First-principles data

crystal & space group & functional & bulk elastic modulus [GPa] \\
\hline
chalcopyrite cadmium tin diarsenide & - & r2SCAN+rVV10 & 58 \\
KTbSe$_4$ & P4/nbm, no. 125 & r2SCAN+rVV10 & 41 \\
CaNi$_5$Si$_3$ & Pnma, no. 62 & r²SCAN & 159 \\
ordered ZnSe$_{0.75}$S$_{0.25}$ & P-43m, no. 215 & r2SCAN+rVV10 & 71 \\
TiV$_4$W & F-43m, no. 216 & r²SCAN & 203 \\
D024 HfPd$_3$ & - & r2SCAN+rVV10 & 205 \\
Nd$_2$Rh$_4$In$_3$ & C2/m, no. 12 & r²SCAN & 112 \\
Li$_4$TaO$_5$ & I4/m, no. 87 & PBEsol & 94 \\
BiF$_4$ & I4$_1$/amd, no. 141 & r²SCAN & 54 \\
NiSc$_7$Cr$_8$Te$_8$O$_{48}$ & P-1, no. 2 & r2SCAN+U & 175 \\
Mg$_5$ZnO$_6$ & C2/m, no. 12 & r²SCAN & 171 \\
Zn$_2$AlO$_2$N & Cmc2$_1$, no. 36 & r²SCAN & 164 \\
YCoAsO & P4/nmm, no. 129 & r²SCAN & 109 \\
Ni$_5$Al$_3$ & Cmmm, no. 65 & r²SCAN & 188 \\
FePd2Au & P4/mmm & r²SCAN & 169 \\
CaCd4O5 & P-6m2 & r²SCAN & 113 \\